Calculated properties

Calculations on the gold-chromium pair (Au_Si–Cr_i) in diamond cubic Si (Fd-3m) (charge 0, spin 3/2, about C3v symmetry, nucleus: Si with 3 Si at 2.35 to 2.36 Å, 1 Au at 2.50 Å and 1 Cr at 2.69 Å, 2.69 Å from the atom with the most spin, mean of 3 alike) with HSE06 hybrid DFT (remark: may be spin-contaminated; sensitive to the k-mesh) yield a net spin on the atom (in its Voronoi cell) of -0.156 electrons, a net s spin on the atom (in its PAW sphere) of -0.017 electrons, a net p spin on the atom (in its PAW sphere) of -0.068 electrons and a net d spin on the atom (in its PAW sphere) of 0.002 electrons.

With r2SCAN meta-GGA, we obtain for the yttrium-nitrogen pair (Y_Al–N_i) in wurtzite AlN (P6_3mc) (ground-state configuration in each charge state) (remark: not checked against measurements) a relaxation volume (charge +1, Fermi level at the valence band top) of 22.7 Å³, a relaxation volume (charge +1, Fermi level at the conduction band bottom) of 29.5 Å³, a slope of the formation energy with tensile biaxial strain in the (001) plane (charge +1, Fermi level at the valence band top) of -511 meV/%, a slope of the formation energy with tensile strain under uniaxial stress along [100] (charge +1, Fermi level at the valence band top, minimum over orientations) of -229 meV/% and a slope of the formation energy with tensile strain under uniaxial stress along [100] (charge +1, Fermi level at the valence band top, maximum over orientations) of -159 meV/%.

Calculations on the band of the C-C stretch of CH3 bonded to C (the lower in wavenumber of 2 such; one mode per cell) at the reacting site after the step AlMe2(OiPr) → AlMe(OiPr)* + Me* on pristine Ru(0001) (1.0 nm² supercell) with rev-vdW-DF2 (remark: such values missed their lab check in r2SCAN+rVV10; the product may have lower forms) yield a harmonic wavenumber of 820 cm-1.

Calculations on Si solute at the Σ13(510)[001] symmetric tilt grain boundary of fcc Cu (substitutional solute on the Cu site, 1.02 atoms nm⁻²) with r2SCAN meta-GGA yield a shortest Si-Cu distance of 2.29 Å, a Bader charge of the Si solute of 0.18 e and an expansion normal to the boundary, relative to the clean one of -0.01 Å.

Calculations on a C atom (bonded to 3 H and C) of intact adsorbed Pt(MeCp)Me3 on bare Mo(110) (coverage 0.89 per nm²) with r2SCAN+rVV10 (remark: partly dissociated, with a bond stretched by over 18%) yield a shortest bond length C-H of 1.09 Å, a longest bond length C-H of 1.11 Å, a bond length C-C of 1.50 Å and a height above the adsorbate-free surface's top heavy atom of 2.9 Å.

With HSE06 hybrid DFT, we obtain for the barium-tantalum pair (Ba_Hf–Ta_Hf) in baddeleyite-type HfO2 (ground-state configuration in each charge state) (remark: not checked against measurements) a lowest principal value of the elastic dipole (positive if it expands the crystal) (charge -1, Fermi level at the valence band top) of 14.2 eV, a middle principal value of the elastic dipole (positive if it expands the crystal) (charge -1, Fermi level at the valence band top) of 22.5 eV and a highest principal value of the elastic dipole (positive if it expands the crystal) (charge -1, Fermi level at the valence band top) of 32.7 eV.

With HSE06 on r2SCAN geometries, we obtain for an O atom (bonded to 4 In at 2.05 to 2.35 Å) in amorphous indium-zinc oxide (1:1 In:Zn) (sample 6, generated by quenching, no defect introduced) (remark: such values missed their lab check; a learned potential made the glass) a quadrupole coupling C_Q of ¹⁷O of 2.16 MHz.

Calculations on an O atom (bonded to 1 Ga and 2 Zn; to 1 In, 1 Ga and 2 Zn without the defect; 3.10 Å from the defect) at two interstitial H from a split H2 (charge 0; as one H on metal and a hydroxyl; the metals nearest to either H are Zn at 1.6 Å, Zn at 2.5 Å, In at 2.6 Å, In at 2.6 Å and In at 2.8 Å) in amorphous mixed oxide of indium, gallium and zinc in the atomic proportions 1:1:2 with HSE06 on r2SCAN geometries (remark: such values missed their lab check; a learned potential made the glass) yield a quadrupole coupling C_Q of ¹⁷O of 2.69 MHz.

Calculations on a Ga atom (bonded to 4 O; 3.41 Å from the defect) at interstitial H (charge -1; as H on metal; nearest metals Ga at 1.6 Å, Ga at 1.9 Å, Ga at 2.9 Å, Ga at 3.0 Å and Ga at 3.4 Å) in a-Ga2O3 with LAK on r2SCAN geometries (remark: such values missed their lab check; a learned potential made the glass; usually not the lowest form at this charge; includes a lasting rearrangement of the glass) yield a quadrupole coupling C_Q of ⁷¹Ga of -27.7 MHz.

With DFT (PBEsol), we obtain for interfacial Zr in the Cu(111)/Al2O3(0001) coincidence interface (alpha polymorph of Al2O3, Al-terminated) (one solute per 0.72 nm² of interface, lattice-matched at 13:4 surface cells with a 13.9° twist, mismatch strain of -4.2% and -4.2% taken up by Al2O3) (remark: not checked against measurements; an idealized interface, with no sites tried inside the Al2O3; the cell's two interfaces act on each other across the thin layer) a segregation energy from a substitutional site in bulk Cu (negative if bound) (most stable site) of -2.48 eV.

Calculations on vacancy-assisted rhodium migration in ZrN (Fm-3m) (at a N lattice site with a paired N vacancy, rich limits bounded by the pure elements or by spontaneously forming vacancies, no competing compounds included) with r2SCAN meta-GGA (remark: this method missed its lab check; diffusion in real samples may be far faster) yield an activation energy of diffusion with equilibrium vacancies (Zr-rich) of 3.30 eV and an activation energy of diffusion with equilibrium vacancies (N-rich) of 5.51 eV.

Calculations on Na/In co-doped rocksalt ZnO with 16.7% Na and 16.7% In on the cation sites (no applied stress, one SQS realization with cell contents Zn32Na8In8O48) with DFT-LDA (remark: the same calculation in r2SCAN+rVV10 missed its lab check) yield an energy relative to the wurtzite phase of -4.9 meV per formula unit.